Simulation summary

Compound & Space group & Case & Method & Remark & Result \\
\hline
Ir & Fm-3m, #225 & in compression along [110], other stresses relaxed & RPBE & not checked against measurements; in r2SCAN an instability sets in before the peak & first-peak true compressive stress of the perfect crystal 176.0 GPa; nominal compressive strain at the stress maximum 17.5 % \\
CoSi2 & Fm-3m & fluorite-type structure, in compression along [110], other stresses relaxed & r2SCAN meta-GGA & not checked against measurements; in r2SCAN an instability sets in before the peak & first-peak true compressive stress of the perfect crystal 24.2 GPa; nominal compressive strain at the stress maximum 20 %; ideal strength normalized by Young's modulus 0.111 \\
Cu & Fm-3m & in compression along [100], other stresses relaxed & r2SCAN meta-GGA & not checked against measurements & first-peak true compressive stress of the perfect crystal 3.70 GPa; nominal compressive strain at the stress maximum 8.6 %; ideal strength normalized by Young's modulus 0.045 \\
Ge & Fd-3m, #227 & in compression along [110], other stresses relaxed & HSE06 on r2SCAN geometries & not checked against measurements; a rough estimate, from a coarse k-mesh & estimated ideal compressive strength σ$_c$ (stress at the r2SCAN peak strain) 22.7 GPa \\